Computed values

PBEsol predicts that Ti2SnN [P63/mmc] has an elastic constant C33 of 269.3 GPa, an elastic constant C44 of 93.65 GPa, a Poisson's ratio (Hill average) of 0.267, a longitudinal speed of sound in a polycrystal of 6.154 km/s, a transverse speed of sound in a polycrystal of 3.471 km/s and an elastic Debye temperature of 475.4 K.

PBEsol gives rhombohedral GaMg₃Ca₂ [R3̄m] an elastic constant C33 of 72.37 GPa, an elastic constant C44 of 23.13 GPa and a Poisson's ratio (Hill average) of 0.235.

PBEsol predicts that tetragonal BiYLa [P4/nmm] has an elastic constant C33 of 120.4 GPa, an elastic constant C44 of 22.13 GPa, a Poisson's ratio (Hill average) of 0.277, a longitudinal speed of sound in a polycrystal of 3.526 km/s, a transverse speed of sound in a polycrystal of 1.958 km/s and an elastic Debye temperature of 205.8 K.

PBEsol predicts that La3IrIn3Sn2 [P-62m] has an elastic constant C33 of 130.7 GPa, an elastic constant C44 of 59.58 GPa and a Poisson's ratio (Hill average) of 0.242.